Computed values

vdW-DF-cx run on rhombohedral AgNiAsCl [#160], +1.5% biaxial strain in the (0001) plane finished: mean density of states in a window of roughly ±0.2 eV centred on E_F = 0.711 states/eV per atom, avg. Fermi velocity v_F = 2.661 10⁵ m/s, total energy per atom referenced to zero strain = 2.680 meV per atom, mean in-plane normal stress in the tension-positive convention = 1.312 GPa
DFT-PBEsol run on Zr3CN2 [Immm], +1% uniaxial strain along [001] finished: mean density of states in a window of roughly ±0.2 eV centred on E_F = 0.286 states/eV per atom, total energy per atom referenced to zero strain = 1.488 meV per atom, tension-positive uniaxial stress = 4.035 GPa
DFT-PBEsol run on cubic WZn3 [#221] finished: mean density of states in a window of roughly ±0.2 eV centred on E_F = 0.230 states/eV per atom, avg. Fermi velocity v_F = 5.856 10⁵ m/s, arithmetic mean of the Voigt and Reuss shear moduli = 87.49 GPa, VRH Young's modulus = 223.8 GPa, stiffness matrix element C11 = 251.2 GPa, stiffness matrix element C12 = 128.0 GPa
DFT-PBE run on trigonal ordered CuS0.75Se0.25 [#156] finished: mean density of states in a window of roughly ±0.2 eV centred on E_F = 0.847 states/eV per atom
RPBE run on hexagonal Mg2Sn (dimagnesium stannide) [#194], on the lattice of Ti2Sn (remark: doubtful) finished: mean density of states in a window of roughly ±0.2 eV centred on E_F = 0.230 states/eV per atom
DFT-PBE run on rhombohedral BiS3 [#160] finished: mean density of states in a window of roughly ±0.2 eV centred on E_F = 0.529 states/eV per atom, avg. Fermi velocity v_F = 4.034 10⁵ m/s
DFT-PBE run on cubic ordered Sn0.375Si0.125Ge0.5 [#215] finished: mean density of states in a window of roughly ±0.2 eV centred on E_F = 0.035 states/eV per atom
DFT-PBE run on orthorhombic ordered TaW0.5Mo0.5C2 [#38], -1.5% biaxial strain in the (010) plane finished: mean density of states in a window of roughly ±0.2 eV centred on E_F = 0.618 states/eV per atom
vdW-DF-C09 run on rhombohedral InSb3Te6 [#160] (remark: doubtful) finished: mean density of states in a window of roughly ±0.2 eV centred on E_F = 0.075 states/eV per atom
r2SCAN+rVV10 run on β-molybdenum digermanide [#139], +1% biaxial strain in the (001) plane, other dimensions held finished: mean density of states in a window of roughly ±0.2 eV centred on E_F = 0.177 states/eV per atom, avg. Fermi velocity v_F = 3.948 10⁵ m/s
optB88-vdW run on orthorhombic LiZrNbAg [#25], +2% biaxial strain in the (100) plane finished: mean density of states in a window of roughly ±0.2 eV centred on E_F = 0.998 states/eV per atom
DFT-PBEsol run on tetragonal Li3In [#139], on the lattice of Li3Al finished: mean density of states in a window of roughly ±0.2 eV centred on E_F = 0.353 states/eV per atom, avg. Fermi velocity v_F = 7.416 10⁵ m/s